Simulation summary

compound  symmetry  system  method  result
Ta2Nb3C4  C2/m, No. 12  dilute limit of Ni doping  r²SCAN  solution energy of Ni 1.80 eV; enthalpy of solution of Ni at saturation 2.05 eV; ΔV per Ni atom 7.3 Å³
CaGe4O9  C2  -  HSE  heat of formation -1.9 eV per atom